First-principles data

otherwise H-terminated 4H-SiC(000-1) with bilayer steps, reaction NH2* → NH* + H* (decomposition of an adsorbed fragment; the group's H moves to a surface Si atom that is two bonds from its site) at two neighbouring atoms of a step's edge (Si-NH2 and bare Si), 2.62 nm² supercell; HSE06-D3(BJ)//r2SCAN+rVV10 with a CCSD(T) cluster correction (remark: not checked against measurements); reaction energy (negative = exothermic): 0.92 eV
gaseous Mo(OSiH2OSiH2OH)(N(CH3)2)3; PBE0-D3(BJ)//ωB97X-D3(BJ); relative energy of the triplet state (singlet taken as zero): 25.2 kJ/mol
hydroxylated monoclinic ZrO2(-111) with 4.5 bridging OH nm⁻², inhibitor layer of aniline (bound by aniline + OH* → C6H6N* + H2O), surface cell area 1.33 nm²; rev-vdW-DF2//r2SCAN+rVV10 (remark: r2SCAN+rVV10 missed its lab check on layers' densities and losses); reaction energy per added molecule from 0 to 0.8 per nm²: 0.13 eV; reaction energy per added molecule from 0.8 to 1.5 per nm²: 0.03 eV; reaction energy per added molecule from 1.5 to 2.3 per nm²: 0.05 eV; reaction energy per added molecule from 2.3 to 3 per nm²: 0.62 eV
amorphous Si3N4 with 4.3 NH2 and 4.3 NH per nm², reaction N-H* + HfCp2Cl2 → N-Hf(C5H5)2Cl* + HCl (HfCp2Cl2 = dichlorobis(cyclopentadienyl)hafnium) at a full inhibitor layer of acetic acid (bound by AcOH + NH2* → C2H3O2* + NH3; 4.3 per nm²), less one molecule per cell,, 1.16 nm² cell; r2SCAN+rVV10 (remark: one patch of a glass that a learned potential made; the slab has a lower form); length of the reacting Hf–N bond in the transition-state structure: 2.22 Å; length of the reacting N–H bond in the transition-state structure: 1.56 Å; length of the reacting Hf–Cl bond in the transition-state structure: 3.85 Å; length of the reacting H–Cl bond in the transition-state structure: 1.45 Å
amorphous multicomponent oxide with In, Ga and Zn cations in a mole ratio of 2:1:1, In atom (neighbours O at 2.09, 2.12, 2.19, 2.24 and 2.33 Å; H at 2.07 Å; nearest metal Zn at 3.05 Å; 2.07 Å from the defect) at interstitial H (charge 0; as H on metal; nearest metals Zn at 1.7 Å, In at 2.1 Å, Zn at 2.6 Å, In at 2.8 Å and In at 3.0 Å); LAK on r2SCAN geometries (remark: a learned potential made the glass; the structure isn't a minimum in HSE06; the isotropic part lacks core polarization; this form is never the stable one in HSE06); isotropic ¹¹⁵In HFCC: -99.0 MHz; ¹¹⁵In hyperfine coupling tensor principal component (smallest in magnitude): -80.0 MHz; ¹¹⁵In hyperfine coupling tensor principal component (intermediate in magnitude): -106 MHz; principal value of A(¹¹⁵In) with the largest magnitude: -109 MHz
reaction Ru(C2H5)Cp(CO)2* → Ru(cyclo[CCHCHCHCH])(C2H5)(CO)2* + H* on Ru(0001) precovered with 1.3 (Cp) per nm², supercell area of 1.59 nm²; harmonic transition-state theory on RPBE//rev-vdW-DF2 (remark: may be too fast, as any rise to the separated fragments isn't counted); log10(kf/s⁻¹) at 200 °C: 8.4; log10(kf/s⁻¹) at 300 °C: 9.0; log10(kf/s⁻¹) at 400 °C: 9.5; log₁₀ of the reaction probability per gas-surface collision at 300 °C, without blocking by the layer: -8.4
Sc-substituted wurtzite GaN (8.33% cation-site substitution), (0001) thin film under +2% biaxial strain, one quasirandom Ga44Sc4N48 supercell; r2SCAN+rVV10 (remark: not checked against measurements); c-axis longitudinal acoustic velocity with piezoelectric stiffening: 7.59 km/s
aqueous-phase reaction of HF with Si(SiH3)F2-SiH3 (Si cluster model) that breaks the Si-Si bond, no further explicit waters, etchant at 1 mol/L, direct path with no adduct; LC-ωPBE-D3(BJ)/SMD//B3LYP-D4 (remark: this method missed its lab check); activation free energy at 25 °C (largest rise from the reactants or any earlier minimum): 167.7 kJ/mol; common logarithm of the transition-state theory (TST) rate per bond per second in 1 molar etchant at 25 °C: -16.6
Si(100)-(2×1) with H-Si-Si-H surface dimers (one H per dimer atom), reaction B2H6 → B2H5* + H* (opening one of the surface's Si-Si bonds), surface cell area 1.18 nm², p = 10 Pa; transition-state theory on r2SCAN+rVV10 (remark: this method missed its lab check on sticking probabilities; a lower path may exist; with estimated vibrations); log10 of the frequency factor for reaction of the adsorbed molecule in s⁻¹ at 250 °C: 12.5; log k (base 10, k in s⁻¹) for the surface reaction from the adsorbed state at 250 °C: -15.3
bare Cu(100) substrate, ordered monolayer of the carboxylic acid C5H10O2 (R-COOH → RCOO* + ½ H2, R = butyl), surface density 4.51 molecules per nm², 2 in each cell; r2SCAN+rVV10 on rev-vdW-DF2 geometries (remark: not checked against measurements); SAM formation energy per molecule vs the unfunctionalized surface and gas-phase precursor (negative if exothermic): -1.46 eV; work function of the unfunctionalized surface: 4.65 eV
the gas-phase reaction SiCl4 + NH3 → SiCl3(NH2) + HCl; PBE0-D3(BJ); modulus of the imaginary harmonic frequency of the transition structure: 201 cm⁻¹; r‡(N···H), breaking: 1.106 Å; r‡(Si···Cl), breaking: 2.879 Å; r‡(Cl···H), forming: 1.776 Å; r‡(Si···N), forming: 1.830 Å
amorphous In-Ga-O with In:Ga = 1:1, H atom (of a hydroxyl; nearest O at 0.979 and 1.96 Å; its O has Ga at 1.90 Å (which has 4 O), In at 2.28 Å (6 O), In at 2.56 Å (7 O)) at interstitial H (charge +1; as a hydroxyl; nearest metals Ga at 2.4 Å, In at 2.7 Å, Ga at 3.0 Å, Ga at 3.0 Å and In at 3.1 Å); LAK on r2SCAN geometries (remark: such values missed their lab check, which had only other elements; a learned potential made the glass); electric quadrupole coupling constant C_Q of the ²H nucleus: 0.256 MHz; ηQ: 0.08
amorphous Al2O3 with 7.2 OH per nm², H2 adsorbed on a full inhibitor layer of pyrrole (bound by pyrrole + OH* → C4H4N* + H2O; 2.7 per nm²), 1.11 nm² cell, gas at 10 Pa; transition-state theory on rev-vdW-DF2//r2SCAN+rVV10 (remark: r2SCAN+rVV10 missed its lab check on layers' densities and losses; one patch of a glass that a learned potential made; the slab has a lower form); common logarithm of the fraction of sites occupied by the intact molecule at equilibrium at 250 °C, disregarding reactions: -8.4
gas-phase reaction BH2(OH) → BH + H2O; transition-state theory on PBE0-D3(BJ) (remark: not checked against measurements; the saddle lies below the separated products); log10[k∞(200 °C)/s⁻¹]: -38.8; log10[k∞(300 °C)/s⁻¹]: -29.0; log10[k∞(400 °C)/s⁻¹]: -22.5
AlN (space group No. 186), hexagonal wurtzite, compressive loading parallel to [0001], cell otherwise free to deform; PBEsol; σ_true (compression positive) at compressive strain ε = 0.8%: 2.45 GPa; σ_true (compression positive) at compressive strain ε = 2%: 5.86 GPa; σ_true (compression positive) at compressive strain ε = 4%: 10.8 GPa; σ_true (compression positive) at compressive strain ε = 6%: 14.2 GPa; σ_true (compression positive) at compressive strain ε = 8%: 15.4 GPa; σ_true (compression positive) at compressive strain ε = 9%: 15.2 GPa
acetic acid adsorbed on fluorinated monoclinic HfO2(-111), with 18.3 F per nm², coverage 0.76 per nm², intact; r2SCAN+rVV10 (remark: not checked against measurements; the surface is metastable, as it has a lower form; a bond of the surface opens); E_ads (negative for stable adsorption): -1.51 eV